Calculated properties

the transition state for gas-phase ligand exchange between Ta(CH3)3Cl2 and SiCl(CH3)3 to give Ta(CH3)2Cl3 and Si(CH3)4 (on the singlet potential energy surface) was studied in ωB97X-D3(BJ), where its r(Si–C) for the bond being formed equals 2.40 Å and its MBO of the forming Si–C bond equals 0.39.

Within HSE06-D3(BJ)//r2SCAN+rVV10, the etch step (*O)2SiF2 + HF(g) → (*O)SiF3 + *OH (HF breaking the Si-O back bond, with a neighbouring group of the surface as the proton's relay) on a-SiO2, surface OH number density = 4.1 per nm² (starting geometry around one Si atom: Si-F bonds of 1.58 and 1.58 Å, Si-O bonds of 1.59 and 1.61 Å, in a cell of 1.45 nm²) (remark: not checked against measurements; one patch of a glass that a learned potential made; one site of one small amorphous model; the surface is metastable, as it has a lower form) is found to have an E(product) − E(separated reactants) of -0.30 eV and a lowest reaction energy found among the sites, separated reactants to product of -0.51 eV.

Cl substituting for Cu at the Σ5 (310)[001] symmetric tilt grain boundary in θ-CuAl2 (1.1 solute atoms per nm²) was studied in PBEsol + Landauer transport (remark: the same calculation in r2SCAN missed its lab check on pure metals' clean boundaries; may include another fault beside the boundary; may not be converged), where its excess specific resistance relative to the clean boundary equals 0.25 fΩ m², its resistance-area product equals 0.697 fΩ m², its mean electron reflectivity equals 40.0 % and its areal Landauer conductance equals 0.5738 ×10¹⁵ S/m².

Within r2SCAN ΔSCF on r2SCAN+rVV10 geometries, a C atom (in a molecule with no bond to the surface; bonded to H, 2 C and Ru; one of 8 alike) of intact adsorbed Ru(EtCp)2 on hydroxylated (0001) surface of α-Al2O3 with a bridging OH density of 15.3 nm⁻² (adsorbed at an areal density of 0.73/nm²) (remark: not checked against measurements) is found to have a core-level C 1s binding-energy shift (relative to C bonded to H, 2 C and Ru in gaseous Ru(EtCp)2, a mean over 8 such atoms) of -0.94 eV, an initial-state part of the C 1s shift (relative to C bonded to H, 2 C and Ru in gaseous Ru(EtCp)2, a mean over 8 such atoms) of -0.20 eV and a final-state (screening) part of the C 1s shift (relative to C bonded to H, 2 C and Ru in gaseous Ru(EtCp)2, a mean over 8 such atoms) of -0.74 eV.

A Si-on-B substitution next to a Si-on-B substitution in cubic BN (charge +1, spin 1/2, about C2v symmetry, nucleus: N with 4 B at 1.57 to 1.58 Å, 2.93 Å from the atom with the most spin) was studied in PBEsol on HSE06 geometries, where its a_iso(¹⁴N) equals 8.45 MHz, its nitrogen-14 anisotropic hyperfine parameter (A∥ − a)/2 equals 0.66 MHz, its quadrupolar coupling constant C_Q for nitrogen-14 equals 0.41 MHz and its net spin within the atom's Voronoi cell equals 0.017 electrons.

Within binary-encounter-Bethe (BEB) theory on G0W0 levels//ωB97X-D3(BJ), gaseous In(NCO) (name: (isocyanato)indium) (remark: not checked against measurements) is found to have a total electron ionization cross section at 70 eV of 9.16 Å², a total electron ionization cross section at 100 eV of 9.20 Å², a total electron ionization cross section at 200 eV of 7.78 Å², a total electron ionization cross section at 500 eV of 4.87 Å² and a total electron ionization cross section at 1000 eV of 3.05 Å².

The ligand transfer F* + AlCl(CH3)2 → Cl* + AlF(CH3)2, which hands Cl to a top Al atom (originally bonded to 4 F and 2 O) on amorphous AlOF (1.39 nm² cell) was studied in RPBE//r2SCAN+rVV10 (remark: not checked against measurements; one site of one small amorphous model; the starting site has a lower form), where its E(most strongly bound state found) − E(separated reactants) equals -0.79 eV and its energy of the separated products relative to the most strongly bound state found equals 1.29 eV.

Al(C2H5)Cl2* → Al(C2H5)Cl* + Cl* over the clean Al-terminated D023-ZrAl3(110) surface was studied in harmonic transition-state theory on rev-vdW-DF2 (remark: this method missed its lab check on barriers), where its log10 of the rate constant of the forward reaction in s⁻¹ at 200 °C equals 11.6, its log10 of the rate constant of the forward reaction in s⁻¹ at 300 °C equals 11.8, its log10 of the rate constant of the forward reaction in s⁻¹ at 400 °C equals 12.0, its log10(k_rev/s⁻¹) at 300 °C, per site at unit coverages equals 11.4 and its log₁₀ of the surface reaction probability per collision from the gas phase at 300 °C equals 0.0.

Within RPBE + harmonic transition-state theory on rescaled r2SCAN geometries and vibrations, migration of the He interstitial in tetragonal WSi2 in I4/mmm ([001] direction, where diffusivity is lowest) (remark: not checked against measurements; most of the impurity would be trapped at vacancies, so a measured diffusivity would be lower) is found to have a log10 diffusivity (m²/s, T = 100 °C) of -24.1, a log10 diffusivity (m²/s, T = 400 °C) of -15.7, a log10 diffusivity (m²/s, T = 800 °C) of -11.8, an Arrhenius activation energy E_a of diffusion at 400 °C of 1.40 eV and a log₁₀ of the diffusivity prefactor in m²/s at 400 °C of -5.3.

S at a vacancy trap site in tetragonal Ta in P4_2/mnm (minimum-energy V_Ta site, S neighbors: 8 Ta) was studied in PBEsol on rescaled r2SCAN geometries (remark: not checked against measurements; includes the vacancy's move to another kind of site), where its ZPE-uncorrected E_bind(S_i–vacancy) with attraction taken as positive equals 3.22 eV and its S–vacancy binding energy (relative to interstitial S, positive for attraction, with r2SCAN ZPE correction) equals 3.25 eV.

Randomly placed Cu atoms on Al sites in Al in Fm-3m (12.0 per 100 lattice sites) was studied in r2SCAN on PBEsol geometries, where its electronic density of states at the Fermi energy, N(E_F) equals 0.36 states/(eV atom).

The adsorbed product of the step O-H* + WCl5 → O-WCl4* + HCl on (-111)-oriented monoclinic HfO2 after surface hydroxylation (2.3 × 10¹⁴ terminal and 2.3 × 10¹⁴ bridging OH groups/cm²) (adsorbed at an areal density of 0.76/nm²) was studied in r2SCAN on r2SCAN+rVV10 geometries (remark: the product may have lower forms), where its ΔE_vac relative to the adsorbate-free surface equals 0.78 eV.

substitutional Ga on an Hf site near the amorphous HfO2/amorphous InGaZn4O7 interface (6.0 Å into the amorphous HfO2 from interface 2, at a site bonded to 6 O, Fermi level at the VBM of amorphous InGaZn4O7, against α-Ga and hcp Hf) was studied in r²SCAN (remark: one site in one model; not checked against measurements), where its E^f (q = +2) equals 6.81 eV, its E^f (q = +1) equals 5.98 eV and its E^f (q = -1) equals 7.56 eV.

Within optB88-vdW//rev-vdW-DF2, the surface reaction NH3* → NH2* + H* over Rh(211) in the presence of 1.7 adsorbed acac groups per nm² (1.78 nm² cell, acac: acetylacetonate) (remark: not checked against measurements) is found to have a reaction energy with each species adsorbed separately of -0.10 eV.

Within DD-PBE0 on HSE06 geometries, an Y substitutional in cubic diamond (C) (charge 0, spin 1/2, about Cs symmetry, nucleus: C with 4 C at 1.50 to 1.59 Å and 1 Y at 2.39 Å, 1.5 Å from the atom with the most spin, mean of 2 alike) is found to have an isotropic HFCC for ¹³C of -11.8 MHz, a b(¹³C) (where A∥ = a + 2b) of 1.14 MHz and a net spin within the atom's Voronoi cell of 0.000 electrons.

An ordered monolayer of the phosphonic acid C10H6F17O3P (R-PO(OH)2 → RPO3H* + ½ H2, R = 1H,1H,2H,2H-perfluorodecyl) on unmodified NiAl (110) surface (areal density 2.89 nm⁻², 1-molecule supercell) was studied in rev-vdW-DF2 (remark: not checked against measurements), where its energy of reaction per attached molecule starting from the unfunctionalised substrate and the gas (negative if downhill) equals -2.90 eV, its ΔE_rxn per unit area (vs uncoated surface + gas, negative if exothermic) equals -8.4 eV/nm² and its Φ_bare equals 4.92 eV.